Computed values

Crystal & Symmetry & System & Theory & Remark & Result \\
\hline
Sn$_{4}$C$_{9}$Si$_{3}$ & P3m1 & - & PBE & - & density of electronic states g(E) within roughly 0.4 eV on either side of the Fermi level 0.168 states/eV per atom \\
In2Ga3AlP6 & Cm & at 3 GPa & LDA & doubtful: the average over energy may be far from the value at the Fermi level itself, and can even change the other way & density of electronic states g(E) within roughly 0.4 eV on either side of the Fermi level 0.285 states/eV per atom \\
K$_{3}$NaCu$_{4}$Mo$_{4}$N$_{8}$ & I-4m2 & at 6 GPa & LDA & - & density of electronic states g(E) within roughly 0.4 eV on either side of the Fermi level 0.530 states/eV per atom \\
VSeS & P-6m2 & - & PBE+D3(BJ) & - & density of electronic states g(E) within roughly 0.4 eV on either side of the Fermi level 0.496 states/eV per atom; spin polarization near the Fermi level -13.83 %; maximum local spin moment 0.690 μ_B \\
GaSbBN$_{3}$ & P3m1 & - & PBE & doubtful & density of electronic states g(E) within roughly 0.4 eV on either side of the Fermi level 0.288 states/eV per atom \\
Mo$_{4}$Cr$_{2}$CN$_{5}$ & P3m1 & -3.6% biaxial strain in the (0001) plane & PBE & - & density of electronic states g(E) within roughly 0.4 eV on either side of the Fermi level 0.505 states/eV per atom \\
LaYRu$_{6}$Si$_{4}$ & Pmmm & - & PBEsol & - & density of electronic states g(E) within roughly 0.4 eV on either side of the Fermi level 0.738 states/eV per atom \\
CrFeCuGa & P4mm & - & LAK & - & density of electronic states g(E) within roughly 0.4 eV on either side of the Fermi level 0.509 states/eV per atom; maximum local spin moment 3.657 μ_B \\
Ta$_{4}$HfNbC$_{2}$N$_{4}$ & P3m1 & on the lattice of Ta4NbVC2N4 & PBE & - & density of electronic states g(E) within roughly 0.4 eV on either side of the Fermi level 0.430 states/eV per atom \\
CaMg$_{2}$ & P6$_{3}$/mmc & - & PBEsol+D3(BJ)+U & - & density of electronic states g(E) within roughly 0.4 eV on either side of the Fermi level 0.678 states/eV per atom \\
MnNi3 & P4/mmm & +0.8% uniaxial strain along [001] & PBE & doubtful & density of electronic states g(E) within roughly 0.4 eV on either side of the Fermi level 1.383 states/eV per atom \\
VNbO$_{4}$ & P-42$_{1}$m & no spin & r2SCAN & doubtful & density of electronic states g(E) within roughly 0.4 eV on either side of the Fermi level 0.732 states/eV per atom \\
TaNbC$_{2}$ & P-6 & on the lattice of TaNbN2 & PBE & - & density of electronic states g(E) within roughly 0.4 eV on either side of the Fermi level 0.575 states/eV per atom \\
HfW$_{3}$Mo$_{2}$N$_{6}$ & P-3m1 & +2% biaxial strain in the (0001) plane & PBE & - & density of electronic states g(E) within roughly 0.4 eV on either side of the Fermi level 0.396 states/eV per atom \\
monoclinic HfTaTiVSi₈ & Cm & -1% uniaxial strain along [010] & PBE & - & density of electronic states g(E) within roughly 0.4 eV on either side of the Fermi level 0.440 states/eV per atom \\
TaMo$_{2}$C$_{3}$ & P-6m2 & - & PBEsol & - & density of electronic states g(E) within roughly 0.4 eV on either side of the Fermi level 0.402 states/eV per atom \\